## Mo₃TaSe₇Te in Cm, neutral Mo vacancy defect (Vac_{Mo}) (next to 5 Se and 1 Te), 24-atom cell
rVV10 results
remark: doubtful: it relaxed to a cell whose proportions differ from the given one's by over 8%
DOS within ~0.4 eV of EF: 0.506 states/eV per atom

## Nb2Fe3Co in R-3m, Ni substituting for Fe, 1 in 12
PBEsol results
cell parameter a: 4.694 Å
c-axis lattice parameter: 11.72 Å
⟨dNN⟩ (dopant site, 6-fold coordination): 2.379 Å
ΔV/V (per-atom volumes): 0.239 %

## Sn₂GaFe₄Ge in I4mm
r²SCAN results
DOS within ~0.4 eV of EF: 0.542 states/eV per atom

## SnMgP₂O₈ in C2/m
r²SCAN results
cell parameter a: 7.908 Å
lattice constant b: 5.261 Å
c-axis lattice parameter: 6.537 Å
density ρ: 4.066 g/cc
avg. NN distance rNN: 1.603 Å
average distance between Mg and its 6 nearest neighbours: 2.119 Å